H$_2$* → 2 H* on O-precovered Ru(0001) (11.8 O/nm²), surface cell area 1.02 nm² by RPBE//rev-vdW-DF2 (remark: not checked against measurements; a stray imaginary mode, so a lower structure may lie near) => Δ$_r$E for separately adsorbed species 0.02 eV
gas-phase reaction AsH2Me → AsH2 + Me by a collision-limit estimate on ωB97M-V//PBE0-D3(BJ) (remark: not checked against measurements) => log10 of an upper bound on the high-pressure rate constant in s⁻¹ at 200 °C -11.1, log10 of an upper bound on the high-pressure rate constant in s⁻¹ at 300 °C -6.0, log10 of an upper bound on the high-pressure rate constant in s⁻¹ at 400 °C -2.5
bare amorphous Al$_2$O$_3$ substrate, tetrakis(ethylmethylamido)hafnium adsorbed, 1.11 nm² supercell by r²SCAN+rVV10 (remark: crowded by its periodic images; includes a rearrangement of the surface; one patch of a glass that a learned potential made) => E$_{ads}$ of the molecule (negative = bound) -4.54 eV
NbAl$_3$ (niobium trialuminide) (space group I4/mmm, #139), mode I cleavage on (100), D022 structure, cut between atomic planes 1.92 Å apart, with Nb and Al outermost on both sides by r2SCAN meta-GGA => normal traction T$_n$ at rigid opening δ = 1.05 Å 26.3 GPa, normal traction T$_n$ at rigid opening δ = 1.4 Å 17.3 GPa, normal traction T$_n$ at rigid opening δ = 1.9 Å 6.98 GPa, normal traction T$_n$ at rigid opening δ = 2.6 Å 2.33 GPa, normal traction T$_n$ at rigid opening δ = 3.6 Å 0.81 GPa
Ta$_2$N (ditantalum nitride) (space group P-3m1, #164) by TASK (remark: not checked against measurements) => a-axis ρ₀λ figure of merit in the constant-mean-free-path approximation 11.4 ×10⁻¹⁶ Ω m², ρ₀λ product along c (constant mean free path approximation) 7.30 ×10⁻¹⁶ Ω m², ρλ averaged over directions at constant λ 9.62 ×10⁻¹⁶ Ω m²
low-density a-InGaZnO$_4$ (ρ = 5.53 g/cm³), O atom (neighbours Ga at 1.82 Å (which has 4 O), Ga at 1.84 Å (4 O), Zn at 1.97 Å (3 O); 2.66 Å from the defect) at an O vacancy (charge 0; the missing O was bonded to 2 Ga and 2 Zn; nearest metals Ga at 1.2 Å, Zn at 1.8 Å, Zn at 1.9 Å, Ga at 2.6 Å and Ga at 2.9 Å) by LAK ΔSCF on r²SCAN geometries (remark: not checked against measurements; a learned potential made the glass) => core-electron binding energy shift ΔCEBE of O 1s from the O mean in the defect-free film 0.78 eV
the reaction CH3CH2C* → CH3CHC* + H* on Mo(321) by r²SCAN+rVV10//rev-vdW-DF2 (remark: the same calculation in rev-vdW-DF2 missed its lab check) => activation energy from the adsorbed reactant 0.25 eV
CoSi$_2$ (cobalt disilicide) (space group Fm-3m, #225), free-standing (100) slab, 3.1 nm thick,, conduction along [011] at 300 K, 23 layers of atoms, each face ending in silicon by RPBE on rescaled r²SCAN geometries (remark: not checked against measurements) => ballistic electrical conductance per unit width with a rigid -0.2 eV shift of the Fermi level 35.2 G₀/nm, ballistic electrical conductance per unit width with a rigid -0.1 eV shift of the Fermi level 32.7 G₀/nm, ballistic electrical conductance per unit width with a rigid +0.1 eV shift of the Fermi level 29.3 G₀/nm, ballistic electrical conductance per unit width with a rigid +0.2 eV shift of the Fermi level 26.3 G₀/nm
OH-terminated amorphous SiO$_2$ (4.1 OH nm⁻²), HfCl4 adsorbed on a full inhibitor layer of butyl(dimethylamino)dimethylsilane (bound by SiMe2(nBu)(NMe2) + H* → SiC6H15* + C2H7N; 2.1 per nm²), 1.45 nm² supercell by transition-state theory on rev-vdW-DF2//r²SCAN+rVV10 (remark: not checked against measurements; one patch of a glass that a learned potential made; the slab has a lower form; with estimated vibrations) => Arrhenius parameter E$_a$ of molecular desorption at 250 °C 0.62 eV, log10 of the molecular desorption rate constant in s⁻¹ at 150 °C 9.9, log10 of the molecular desorption rate constant in s⁻¹ at 250 °C 11.3, log10 of the molecular desorption rate constant in s⁻¹ at 350 °C 12.3
C-doped GaAs (F-43m, 6.25% of Ga sites substituted, 1.4×10²¹ cm⁻³), non-SOC calculation, ordered array of neutral impurities, host at its undoped r2SCAN lattice constants by TASK on r²SCAN geometries (remark: not checked against measurements; its carriers are neither clearly free nor bound) => theoretical minority-spin in-gap impurity band centroid above the valence band edge 1.36 eV, theoretical minority-spin in-gap impurity band minimum (energy above the VBM) 0.63 eV, theoretical height of the minority-spin in-gap dopant band top above the VB edge 1.55 eV, minority-spin in-gap impurity band filling 36 %, in-gap IB weight on C (minority spin, ↓) 19 %, weight on the first coordination shell of C of the minority-spin impurity band (IB) within the bandgap 34 %
amorphous InZnO_x (In/Zn = 2/1), H atom (of a hydroxyl; nearest O at 0.984 and 1.92 Å; its O has In at 2.16 Å (which has 6 O), In at 2.30 Å (6 O)) at interstitial H (charge -1; as a hydroxyl; nearest metals Zn at 2.2 Å, In at 2.6 Å, Zn at 2.9 Å, In at 3.1 Å and In at 3.1 Å) by r2SCAN meta-GGA (remark: such values missed their lab check, which had only other elements; a learned potential made the glass; the structure isn't a minimum in HSE06; it may ionize in a larger cell; metals trap two of the electrons, and in HSE06 such forms are almost never as stable as charge +1; includes a lasting rearrangement of the glass) => ²H quadrupole coupling C_Q (eQV_zz/h) 0.237 MHz, η$_Q$ 0.07
C$_2$H$_4$* + O* -> CH$_2$CH* + OH* on Co (0001) by rev-vdW-DF2 (remark: not checked against measurements) => Δ$_r$E for separately adsorbed species 0.34 eV
gas-phase ion-pair formation e⁻ + Mg(OH)(OEt) → Mg(OH)⁻ + OEt⁺ (rearranged) + e⁻ by PBE0-D3(BJ)//ωB97X-D3(BJ) (remark: not checked against measurements) => thermochemical reaction threshold ΔE(0 K) 9.04 eV
sigma-5 (310)[001] symmetric tilt grain boundary in fcc Cu with Au impurity, substitutional at a Cu site 1.6 Å from the GB plane, one solute per 0.81 nm² by r2SCAN meta-GGA (remark: this method missed its lab check) => segregation energy from substitutional solution in bulk copper (negative when the solute is bound) -0.19 eV
AlCl3 adsorbed on bare Si(111), with adatoms and rest atoms (2×2), coverage 0.65 per nm², intact by r²SCAN+rVV10 => total Bader charge summed over the adsorbate atoms, net of nuclear charge -0.14 e, VL shift upon adsorption 0.92 eV
reaction Ni(acac)2* + H* → Ni(acac)* + Hacac* on Ni/Si-terminated NiSi(111), Hacac: acetylacetone (enol), acac: acetylacetonate by harmonic transition-state theory on RPBE//rev-vdW-DF2 (remark: only an estimate, as no saddle converged) => log10 of the reverse rate coefficient in s⁻¹ per surface site at 300 °C, for unit coverages of the reacting species -2.8